Calculated properties

r2SCAN+rVV10 predicts that the reaction Si-CH3 + H2S → Si-SH + CH4 of one molecule with one Si-CH3 bond in non-crystalline SiCN hydrogenated to 39 at.% H (cell formula Si36N22C28H54) (one bond selected for low ETS, r = 1.87 Å, θ(Si–C–X) = 111°/111°/112°, nearest neighbors of attacked Si: 1 N and 3 C, of leaving C: 3 H and 1 Si) (remark: the glass is a bond-switching model) has a calculated Γ-point band gap of the cell before the molecule is introduced of 3.81 eV, a calculated band gap Eg of the simulation cell (Γ point, pre-reactive complex) of 3.83 eV and a calculated Γ–Γ gap of the periodic cell in the product configuration of 3.81 eV.
r2SCAN+rVV10 gives the reaction Si-CH3 + HCl → Si-Cl + CH4 of one molecule with one Si-CH3 bond in porous OSG (SiCOH) with CH3/Si = 2/3 (Si27C18O45H54 cell) (for one representative 1.84 Å Si–C bond, attacked Si coordinated by 3 O and 1 C, leaving C by 3 H and 1 Si, at 111°, 111° and 112° to the breaking bond) (remark: the glass is a bond-switching model) a calculated Γ-point band gap of the cell before the molecule is introduced of 6.22 eV, a calculated band gap Eg of the simulation cell (Γ point, pre-reactive complex) of 6.25 eV, a calculated gamma-point energy gap of the simulation cell at the TS geometry of 4.92 eV and a calculated Γ–Γ gap of the periodic cell in the product configuration of 6.27 eV.
PBE0-D3(BJ) on r2SCAN+rVV10 geometries predicts that the reaction Si-C + NH3 → Si-NH2 + H-C of one molecule with one Si-C bond in amorphous Si28B24N54C8H10 cell representing SiBCN with 8 at.% H (for one representative 1.88 Å Si–C bond, attacked Si coordinated by 3 N and 1 C, leaving C by 1 B and 3 Si, at 77°, 99° and 115° to the breaking bond) (remark: the glass is a bond-switching model; this glass's gap and easiest reactions may be those of defects; the highest of 2 saddles; the H passes by way of another atom; a higher saddle may lie on the way; the search may have missed a lower form) has a calculated gamma-point energy gap of the simulation cell at the TS geometry of 4.16 eV.
PBE0-D3(BJ) on r2SCAN+rVV10 geometries gives the reaction Si-C + H2O → Si-OH + H-C of one molecule with one Si-C bond in amorphous organosilica (SiCOH) with a quarter of its siloxane linkages replaced by Si-CH2-Si (represented by Si32C16O48H32) (one bond selected for low ETS, r = 1.84 Å, θ(Si–C–X) = 105°/113°/122°, nearest neighbors of attacked Si: 2 O and 2 C, of leaving C: 2 H and 2 Si) (remark: the glass is a bond-switching model) a calculated Γ-point band gap of the cell before the molecule is introduced of 7.01 eV, a calculated band gap Eg of the simulation cell (Γ point, pre-reactive complex) of 6.96 eV, a calculated gamma-point energy gap of the simulation cell at the TS geometry of 6.50 eV and a calculated Γ–Γ gap of the periodic cell in the product configuration of 7.00 eV.